First-principles data

According to r²SCAN, CdSnS2 in R-3m (remark: without LO-TO splitting) has a top optical phonon of 245 cm-1.
According to rVV10, Ta3Se2 in I4/mmm (remark: doubtful) has a volume of 20.3 Å³/atom.
At the LAK level, thortveitite-type Sc2Ge2O7 in C2/m shows a calculated smallest direct gap of 5.318 eV.
According to SOGGA, Ruddlesden-Popper ZrBa2O4 (at 12 GPa) has a lowest optical phonon at the zone centre (negative if imaginary) of 102.2 cm⁻¹, a mean electronic relative permittivity of 4.702, a long-wavelength refractive index (mean over directions) of 2.168 and a birefringence (extraordinary less ordinary index) of 0.054.
At the PET-OMat-S (machine-learned potential) level, Sn2CdPbSe4 in C2/m shows an energy of formation of -0.47 eV/atom.
At the B3LYP level, BiNbMg4N6 in Cm shows a calculated smallest direct gap of 3.178 eV.
Experimentally, unstrained ZrS (NaCl type, Fm-3m) has a band gap of 0 eV (a metal, no gap). According to HSE12s, ZrS in P4/nmm (+1.6% (110) biaxial strain) has a calculated band gap of 0.00 eV.
At the HISS level, Ga3AlN2P2 in Cmm2 shows a volume of 15.0 Å³/atom.
According to HSE, FeAs2 in Pnnm (remark: doubtful: the k-points may have missed a band edge, or a crossing of bands) has a calculated smallest direct gap of 1.751 eV.
At the r²SCAN level, TiNbVW in F-43m (-1.5% biaxial strain in the (001) plane) shows a density of 9.939 g/cm³, a mean distance to the nearest neighbour of 2.732 Å, a shortest distance from V to its first shell of neighbours of 2.732 Å, a longest distance from V to its first shell of neighbours of 2.732 Å and a strain normal to the (001) plane of 1.742 %.
According to HSE, Ga4NP2As in Cm has a calculated smallest direct gap of 0.422 eV.
According to GGA-PBEsol, AlGaBNAs2 in Cm (remark: doubtful: the cell and its end members may not have kept one structure) has an energy of mixing from GaB2NAs2 and GaAl2NAs2 in the P3m1 structure of 81.23 meV/atom.